Calculated properties

Crystal	System	Theory	Remark	Core-level As 3d binding-energy shift (relative to the same atom without the defect) [eV]
Al2O3 film on the As-terminated GaAs(001) substrate	As atom (bonded to 1 Al at 2.38 Å, 1 As at 2.48 Å and 2 Ga at 2.48 to 2.53 Å; 2.5 Å from the defect's centre; 1.4 Å into the GaAs from the interface) at an As dangling bond (backed by two Ga and one As) (charge -1; 1.2 Å into the GaAs from the interface) in a stack	r²SCAN ΔSCF on HSE06 geometries	atoms' shifts narrowly missed their lab check; one small model of the interface	-0.55